Relaxed structures from a DFT study of a free-standing (011) film of 8 cation layers cut from polar orthorhombic (Pca21) ZrO2; polar axis c, with 3 H2O taken up on each face and 1 × (H⁺ taken off on the positive face and H⁺ added on the negative face) per 38 Å² cell

They can include metastable forms, forms that only their symmetry keeps from distorting, and reference structures, such as a clean host or a free molecule. Many lattices were held, and may come from another functional. Learned potentials proposed many of the starting structures, and made any amorphous part.

A film (12 H, 38 O and 16 Zr atoms), relaxed in r2SCAN+rVV10:
66
Lattice="5.2732 0 0 0 7.1749 0 0 0 31.6" pbc="T T F"
H 0.272 3.574 6.987
O 0.084 4.053 7.794
H 4.63 5.551 7.791
O 4.369 6.456 8.109
H 1.653 5.704 8.294
H 3.366 6.501 8.252
O 1.847 6.617 8.56
H 3.261 1.573 8.673
O 3.962 1.635 9.333
Zr 0.284 0.126 9.769
O 1.287 1.935 9.75
Zr 5.15 3.523 9.77
O 3.281 4.202 10.092
O 0.651 5.201 10.477
O 4.004 7 11.202
Zr 2.793 1.782 11.324
Zr 2.501 5.391 11.501
O 1.396 0.174 11.575
O 4.692 2.603 11.7
O 1.969 3.347 12.27
O 3.912 5.171 13.056
Zr 5.087 7.097 13.13
Zr 0.176 3.598 13.346
O 3.275 0.997 13.38
O 1.263 5.507 13.363
O 0.646 1.547 14.016
O 4.023 3.383 14.887
Zr 2.802 5.264 14.934
Zr 2.468 1.781 15.07
O 1.388 3.677 15.17
O 4.585 6.423 15.151
O 1.966 6.936 15.736
O 3.86 1.588 16.674
Zr 5.099 3.443 16.77
Zr 0.157 7.173 16.839
O 1.23 1.862 16.956
O 3.315 4.624 16.964
O 0.668 5.155 17.483
O 4.017 6.953 18.432
Zr 2.789 1.663 18.542
Zr 2.442 5.355 18.629
O 1.383 0.057 18.735
O 4.584 2.806 18.788
O 1.939 3.362 19.274
O 3.902 5.163 20.227
Zr 5.093 7.035 20.259
Zr 0.146 3.524 20.543
O 3.313 0.993 20.56
O 1.23 5.441 20.558
O 0.7 1.502 21.067
O 3.933 3.29 21.977
Zr 2.809 5.073 21.991
Zr 2.445 1.788 22.242
O 1.446 3.596 22.287
O 4.597 6.384 22.373
H 0.995 6.646 22.824
O 1.964 6.81 22.909
H 4.363 7.114 22.98
O 3.808 1.463 23.889
H 0.085 1.797 24.044
O 1.08 1.813 24.223
H 3.721 3.69 24.197
O 3.161 4.48 24.314
H 1.25 0.929 24.572
H 3.496 0.911 24.613
H 2.313 4.104 24.59

A film (12 H, 38 O and 16 Zr atoms), relaxed in r2SCAN+rVV10:
66
Lattice="5.2732 0 0 0 7.1749 0 0 0 31.7" pbc="T T F"
H 0.271 3.564 6.999
O 0.08 4.047 7.802
H 4.626 5.545 7.798
O 4.365 6.45 8.118
H 1.649 5.702 8.301
H 3.361 6.496 8.259
O 1.843 6.614 8.565
H 3.256 1.568 8.681
O 3.959 1.63 9.34
Zr 0.28 0.121 9.775
O 1.283 1.93 9.758
Zr 5.146 3.518 9.778
O 3.277 4.197 10.101
O 0.648 5.198 10.482
O 4 6.996 11.211
Zr 2.789 1.778 11.332
Zr 2.496 5.386 11.51
O 1.392 0.169 11.583
O 4.688 2.599 11.71
O 1.963 3.343 12.277
O 3.908 5.166 13.068
Zr 5.082 7.092 13.139
O 3.27 0.994 13.392
Zr 0.172 3.591 13.359
O 1.259 5.501 13.374
O 0.643 1.542 14.027
O 4.019 3.378 14.901
Zr 2.798 5.26 14.948
Zr 2.464 1.773 15.086
O 1.385 3.67 15.183
O 4.581 6.419 15.164
O 1.961 6.931 15.749
O 3.855 1.581 16.693
Zr 5.093 3.439 16.782
Zr 0.152 7.165 16.855
O 1.223 1.856 16.975
O 3.312 4.625 16.979
O 0.667 5.147 17.499
O 4.02 6.945 18.451
Zr 2.784 1.653 18.562
Zr 2.439 5.346 18.652
O 1.379 0.046 18.753
O 4.573 2.815 18.801
O 1.937 3.354 19.294
O 3.891 5.173 20.264
Zr 5.093 7.027 20.282
O 3.305 0.968 20.571
Zr 0.132 3.521 20.551
O 1.214 5.426 20.578
O 0.684 1.508 21.067
O 3.908 3.254 21.945
Zr 2.804 5.06 22.024
Zr 2.423 1.755 22.249
O 1.434 3.606 22.338
O 4.585 6.397 22.442
H 1.008 6.68 22.915
O 1.979 6.823 22.887
H 4.325 7.109 23.054
H 0.842 2.868 23.922
O 3.602 1.587 24.019
H 5.214 1.665 24.162
O 0.902 1.933 24.186
H 3.496 3.526 24.307
O 3.3 4.492 24.292
H 4.126 4.929 24.532
H 3.088 1.141 24.701

A film (12 H, 38 O and 16 Zr atoms), relaxed in r2SCAN+rVV10:
66
Lattice="5.2732 0 0 0 7.1749 0 0 0 32.1" pbc="T T F"
H 0.266 3.574 6.986
O 0.075 4.053 7.792
H 4.623 5.551 7.789
O 4.363 6.456 8.108
H 3.359 6.502 8.249
H 1.646 5.706 8.287
O 1.84 6.618 8.551
H 3.259 1.575 8.669
O 3.96 1.636 9.33
O 1.285 1.936 9.746
Zr 0.281 0.127 9.765
Zr 5.148 3.524 9.768
O 3.278 4.201 10.092
O 0.649 5.203 10.474
O 4.001 7.001 11.198
Zr 2.791 1.784 11.318
Zr 2.498 5.393 11.499
O 1.394 0.176 11.571
O 4.691 2.603 11.697
O 1.968 3.347 12.269
O 3.912 5.173 13.053
Zr 5.086 7.097 13.126
Zr 0.174 3.598 13.343
O 3.273 0.996 13.376
O 1.263 5.508 13.359
O 0.644 1.548 14.013
O 4.021 3.385 14.883
Zr 2.802 5.266 14.933
Zr 2.467 1.781 15.065
O 4.588 6.42 15.15
O 1.387 3.679 15.167
O 1.968 6.938 15.733
O 3.862 1.588 16.667
Zr 5.099 3.448 16.763
Zr 0.16 7.17 16.84
O 1.23 1.864 16.956
O 3.314 4.627 16.961
O 0.67 5.152 17.488
O 4.026 6.953 18.428
Zr 2.789 1.664 18.526
Zr 2.454 5.357 18.636
O 1.391 0.051 18.734
O 4.579 2.821 18.779
O 1.939 3.364 19.282
O 3.893 5.167 20.225
Zr 5.096 7.034 20.27
O 3.323 0.991 20.524
Zr 0.144 3.54 20.525
O 1.243 5.451 20.591
O 0.709 1.521 21.044
O 3.926 3.294 21.953
Zr 2.811 5.085 22.03
Zr 2.467 1.781 22.186
O 1.424 3.579 22.329
O 4.499 6.459 22.343
H 0.035 6.496 22.882
O 1.873 6.882 22.928
H 0.573 3.893 23.844
H 2.147 6.968 23.85
O 2.846 1.951 24.222
H 2.91 3.639 24.33
O 3.052 4.635 24.268
H 4.01 4.702 24.539
H 3.684 1.729 24.638
O 0.266 4.209 24.725
H 1.053 4.604 25.114

A film (12 H, 38 O and 16 Zr atoms), relaxed in r2SCAN+rVV10:
66
Lattice="5.2732 0 0 0 7.1749 0 0 0 31.8" pbc="T T F"
H 0.266 3.572 6.996
O 0.088 4.048 7.807
H 4.618 5.537 7.807
O 4.354 6.44 8.127
H 1.634 5.691 8.295
H 3.35 6.485 8.267
O 1.832 6.601 8.564
H 3.252 1.559 8.683
O 3.955 1.622 9.342
Zr 0.275 0.112 9.778
O 1.278 1.921 9.761
Zr 5.142 3.51 9.78
O 3.272 4.187 10.104
O 0.642 5.188 10.489
O 3.996 6.988 11.213
Zr 2.785 1.771 11.334
Zr 2.493 5.377 11.512
O 1.389 0.161 11.585
O 4.685 2.591 11.711
O 1.962 3.334 12.282
O 3.904 5.16 13.07
Zr 5.08 7.083 13.142
O 3.268 0.986 13.392
Zr 0.168 3.584 13.359
O 1.255 5.493 13.376
O 0.639 1.535 14.026
O 4.015 3.372 14.902
Zr 2.794 5.253 14.951
Zr 2.459 1.765 15.081
O 1.382 3.662 15.184
O 4.58 6.41 15.167
O 1.958 6.927 15.746
O 3.854 1.572 16.687
Zr 5.088 3.436 16.783
Zr 0.153 7.15 16.86
O 1.216 1.845 16.977
O 3.303 4.62 16.981
O 0.665 5.14 17.499
Zr 2.778 1.65 18.54
O 4.022 6.934 18.453
Zr 2.439 5.322 18.668
O 1.387 0.027 18.768
O 4.556 2.839 18.792
O 1.922 3.338 19.301
O 3.849 5.176 20.29
Zr 5.087 7.008 20.283
O 3.329 1.018 20.527
Zr 0.104 3.505 20.564
O 1.18 5.389 20.605
O 0.676 1.505 21.059
O 3.908 3.296 22.002
Zr 2.759 5.075 22.083
Zr 2.472 1.755 22.192
O 1.41 3.541 22.398
O 4.5 6.434 22.403
H 0.875 6.716 22.803
O 1.842 6.886 22.827
H 4.294 7.115 23.076
H 0.371 3.466 23.812
O 3.497 1.404 23.976
O 3.122 4.839 24.324
H 3.965 4.291 24.523
H 3.093 0.756 24.565
H 4.662 2.543 24.552
O 5.198 3.365 24.682
H 2.399 4.415 24.804
